Hf3Cu4Si4 (No. 71), (0 0 1) surface, Hf termination above 2 Cu by DFT-r2SCAN -> WF 3.9 eV
SmPt4In (No. 216), (1 1 0) surface, a half-occupied layer of Pt termination above SmPt2In by DFT-r2SCAN -> WF 4.2 eV
LaCoGe3 (No. 107), (1 0 0) surface, LaCoGe3 termination above LaCoGe3 by DFT-r2SCAN -> WF 4.0 eV
PdSi3P4 (I-42m), (110) surface, ending in Si2P2 over PdSiP2 by DFT-r2SCAN -> WF 4.6 eV
nowackiite (Cu6Zn3As4S12), (10-11) surface, Zn termination above As (out of AsS), S (out of ZnS) and AsS by DFT-r2SCAN -> WF 4.7 eV
YbFe2Ge2 (No. 139), (1 0 3) surface, Fe termination above Ge by DFT-r2SCAN -> WF 4.1 eV
YPd2In (Fm-3m), (100) surface, ending in YIn over 2 Pd by DFT-r2SCAN -> WF 3.3 eV
ScZr2Cu3Al3 (Amm2), (010) surface, ending in Al over Cu by DFT-r2SCAN -> WF 4.6 eV
SrCa2LaAu4 (No. 166), (0001) surface, a half-occupied layer of Sr termination above Au by DFT-r2SCAN -> WF 2.5 eV
U3Ni4Si4 (No. 71), (0 1 1) surface, U termination above Ni and Si by DFT-r2SCAN -> WF 3.2 eV
Ba3Ru2O9 (No. 167), (11-20) surface, Ba3O2 termination above O by DFT-r2SCAN -> WF 3.2 eV
YZnSn2 (No. 129), (1 1 2) surface, Sn termination above Y2Zn2Sn2 by DFT-r2SCAN -> WF 4.0 eV
Dy3SnC (No. 221), (1 0 0) surface, DySn termination above Dy2C by DFT-r2SCAN -> WF 3.0 eV
Ba2RhO4 (No. 139), (1 0 1) surface, Ba termination above O by DFT-r2SCAN -> WF 1.9 eV
Y8SiAs4S3 (R-3m), (10-11) surface, ending in half a plane of As2S2 over 4 Y by DFT-r2SCAN -> WF 4.7 eV
Ag2FeF6 (No. 12), (0 0 1) surface, a half-occupied layer of Ag termination above 3 F by DFT-r2SCAN -> WF 6.9 eV
Li8Bi2PdO10 (C2/m), (20-5) surface, ending in Li8Bi2PdO10 over Li8Bi2PdO10 by DFT-r2SCAN -> WF 5.1 eV
HoNiAl (No. 189), (10-10) surface, Ho termination above Ni by DFT-r2SCAN -> WF 3.1 eV
RuIrO4 (Cmmm), (100) surface, ending in O over RuIrO2 by DFT-r2SCAN -> WF 6.0 eV
Cr3RhN (No. 221), (1 1 1) surface, a half-occupied layer of N termination above Cr3Rh by DFT-r2SCAN -> WF 4.9 eV
ZrOsAs (No. 189), (10-10) surface, As termination above Zr by DFT-r2SCAN -> WF 4.0 eV
Co2ZrAl (Fm-3m), (111) surface, ending in Co over Al by DFT-r2SCAN -> WF 3.8 eV
TaTe2 (No. 12), (1 0 1) surface, Te termination above Te, Ta, Te and Ta by r²SCAN+rVV10 -> WF 5.1 eV
CaNi5 (No. 191), (10-10) surface, Ni termination above 2 Ni by DFT-r2SCAN -> WF 4.9 eV